Task: estimate the derived from a switching path (energies and Berry phases in r2SCAN) result for ordered K0.5Na0.5CaCl3 (No. 146).
Answer: intrinsic coercive field relative to the depolarization field P/ε_0 7.40 % and polar well depth as a percentage of the barrier height 100 %

Task: estimate the derived from a switching path (energies and Berry phases in r2SCAN) result for Cd2AgIO6 (No. 146).
Answer: intrinsic coercive field relative to the depolarization field P/ε_0 4.25 % and polar well depth as a percentage of the barrier height 48 %